Q: What does PET-OMat-S (machine-learned potential) give for LaPd4Al3 (C2/m) (-2% biaxial strain in the (0001) plane)?
A: The total energy per atom referenced to zero strain is 9.085 meV per atom and the average of the two in-plane principal stresses (tension taken as positive) is -4.139 GPa.

Q: What does PET-OMat-S (machine-learned potential) give for CoPtNi2Si5 (Imm2) (+1.5% (001) biaxial strain)?
A: The total energy per atom referenced to zero strain is 2.115 meV per atom and the average of the two in-plane principal stresses (tension taken as positive) is 1.650 GPa.

Task: estimate the vdW-DF2 result for Cu2GeSe3 (Cc) (+3.6% [100]/[010] shear strain).
Answer: total energy per atom referenced to zero strain 2.349 meV per atom and stress in shear 0.838 GPa

Task: estimate the PET-MAD-S 1.6 (machine-learned potential) result for Ti2NbN3 (Immm) (-3% (010) biaxial strain).
Answer: total energy per atom referenced to zero strain 39.43 meV per atom and average of the two in-plane principal stresses (tension taken as positive) -22.89 GPa

Q: What does SevenNet-l3i5 (machine-learned potential) give for A15 Cr3Rh (Pm-3n) (+1% biaxial strain in the (001) plane, other dimensions held)?
A: The total energy per atom referenced to zero strain is 4.294 meV per atom and the average of the two in-plane principal stresses (tension taken as positive) is 5.328 GPa.

Task: estimate the r²SCAN+D3(BJ) result for HgTcF6 (C2/m) (+1.12% [001]/[010] shear strain).
Answer: total energy per atom referenced to zero strain 0.022 meV per atom and stress in shear -0.042 GPa

Q: What does MACE-MPA-0 (machine-learned potential) give for PbGeSi4N8 (I-4) (+1.5% [100]/[001] shear strain)?
A: The total energy per atom referenced to zero strain is 0.895 meV per atom and the stress in shear is 1.698 GPa.

Task: estimate the r2SCAN meta-GGA result for FeSi-type RuSi (P213) (+1.5% biaxial strain in the (111) plane, other dimensions held).
Answer: total energy per atom referenced to zero strain 9.443 meV per atom and average of the two in-plane principal stresses (tension taken as positive) 7.465 GPa

Task: estimate the r2SCAN meta-GGA result for InAl3N4 (Pm) (+3% biaxial strain in the (001) plane, other dimensions held).
Answer: total energy per atom referenced to zero strain 27.41 meV per atom and average of the two in-plane principal stresses (tension taken as positive) 11.96 GPa

Task: estimate the r2SCAN meta-GGA result for Hg4ZnSe4Te (Imm2) (+2% (001) biaxial strain).
Answer: total energy per atom referenced to zero strain 3.007 meV per atom and average of the two in-plane principal stresses (tension taken as positive) 0.816 GPa

Q: What does HSEsol give for AlB2-type CrB2 (+2% (0001) biaxial strain) (remark: doubtful)?
A: The total energy per atom referenced to zero strain is 14.17 meV per atom and the average of the two in-plane principal stresses (tension taken as positive) is 13.82 GPa.

Task: estimate the non-SCC DFTB (tight binding) result for β-cristobalite SiO2 (I-42d) (+6.75% [100]/[001] shear strain).
Answer: total energy per atom referenced to zero strain 5.546 meV per atom and stress in shear 2.038 GPa

Q: What does PET-MAD-S 1.6 (machine-learned potential) give for Ta3NbRu4 (I4/mmm) (uniaxially strained by +0.8% along [110])?
A: The total energy per atom referenced to zero strain is 0.526 meV per atom and the uniaxial stress σ (positive in tension) is 1.292 GPa.

Task: estimate the GFN1-xTB (tight binding) result for Ga4NP3 (P3m1) (-1% uniaxial strain along [1-100]).
Answer: total energy per atom referenced to zero strain 0.633 meV per atom and uniaxial stress σ (positive in tension) -1.022 GPa

Task: estimate the PET-OMat-S (machine-learned potential) result for PtNi7 (Cmmm) (+0.8% (001) biaxial strain).
Answer: total energy per atom referenced to zero strain 1.086 meV per atom and average of the two in-plane principal stresses (tension taken as positive) 1.856 GPa

Task: estimate the SevenNet-l3i5 (machine-learned potential) result for Zr2Mo2CrC5 (R3m) (uniaxially strained by -2% along [0001]).
Answer: total energy per atom referenced to zero strain 3.680 meV per atom and uniaxial stress σ (positive in tension) -5.277 GPa

Q: What does PET-MAD-S 1.6 (machine-learned potential) give for VS2 (P42/mnm) (+3.38% [001]/[110] shear strain)?
A: The total energy per atom referenced to zero strain is 4.850 meV per atom and the stress in shear is 2.604 GPa.

Q: What does DFT (PBEsol) give for TaAs (I41md) (+1.8% [110]/[001] shear strain)?
A: The total energy per atom referenced to zero strain is 1.490 meV per atom and the stress in shear is 1.541 GPa.

Q: What does rVV10 give for MgZn2Cl6 (C2/m) (-2.25% (001) biaxial strain)?
A: The total energy per atom referenced to zero strain is 3.761 meV per atom and the average of the two in-plane principal stresses (tension taken as positive) is -1.214 GPa.

Q: What does HSE06 hybrid DFT give for Ni3In (P63/mmc) (-0.8% uniaxial strain along [0001]) (remark: doubtful)?
A: The total energy per atom referenced to zero strain is 0.344 meV per atom and the uniaxial stress σ (positive in tension) is -1.349 GPa.

Task: estimate the EAM (force field) result for Ti4W5 (I4/mmm) (uniaxially strained by +3.6% along [100]).
Answer: total energy per atom referenced to zero strain 6.864 meV per atom and uniaxial stress σ (positive in tension) 3.360 GPa

Task: estimate the PET-OMat-S (machine-learned potential) result for Pd2CuIn (P4/mmm) ((110) plane strained biaxially by +2%, remaining dimensions unchanged).
Answer: total energy per atom referenced to zero strain 11.24 meV per atom and average of the two in-plane principal stresses (tension taken as positive) 5.440 GPa

Task: estimate the vdW-DF2 result for Al4InP2Sb3 (Imm2) (uniaxially strained by +0.75% along [001]).
Answer: total energy per atom referenced to zero strain 0.283 meV per atom and uniaxial stress σ (positive in tension) 0.426 GPa

Q: What does PET-OMat-S (machine-learned potential) give for Au2CdGeS4 (Pmn21) (+1.6% biaxial strain in the (100) plane)?
A: The total energy per atom referenced to zero strain is 0.859 meV per atom and the average of the two in-plane principal stresses (tension taken as positive) is 0.341 GPa.

Q: What does r2SCAN meta-GGA give for W3Pd2 (I4/mmm) (+3% (110) biaxial strain) (remark: doubtful)?
A: The total energy per atom referenced to zero strain is 8.206 meV per atom.

Task: estimate the r2SCAN meta-GGA result for chalcopyrite CdSnAs2 (I-42d) (-1.5% biaxial strain in the (001) plane).
Answer: total energy per atom referenced to zero strain 3.064 meV per atom and average of the two in-plane principal stresses (tension taken as positive) -1.089 GPa

Q: What does PET-MAD-S 1.6 (machine-learned potential) give for ZrRh4Ga3 (R-3m) (-2% biaxial strain in the (0001) plane)?
A: The total energy per atom referenced to zero strain is 9.510 meV per atom and the average of the two in-plane principal stresses (tension taken as positive) is -5.158 GPa.

Q: What does DFT (PBEsol) give for KAgC2N2 (R-3m) (uniaxially strained by -3% along [1-100])?
A: The total energy per atom referenced to zero strain is 0.508 meV per atom and the uniaxial stress σ (positive in tension) is -0.174 GPa.

Task: estimate the PET-OMat-S (machine-learned potential) result for CrPd2 (P21/m) (-2.4% (001) biaxial strain).
Answer: total energy per atom referenced to zero strain 10.55 meV per atom and average of the two in-plane principal stresses (tension taken as positive) -5.043 GPa

Task: estimate the MACE-MPA-0 (machine-learned potential) result for Zn4Cd6SeSTe8 (P1) (+1% (001) biaxial strain).
Answer: total energy per atom referenced to zero strain 1.065 meV per atom and average of the two in-plane principal stresses (tension taken as positive) 0.531 GPa

Task: estimate the PET-OMAD-S (machine-learned potential) result for MgCd3Se3Te (Pmm2) (-0.5% (001) biaxial strain).
Answer: total energy per atom referenced to zero strain 0.375 meV per atom and average of the two in-plane principal stresses (tension taken as positive) -0.522 GPa

Task: estimate the rVV10 result for C9H9NO2 (P-1) (-2.4% biaxial strain in the (001) plane).
Answer: total energy per atom referenced to zero strain 0.947 meV per atom and average of the two in-plane principal stresses (tension taken as positive) -0.775 GPa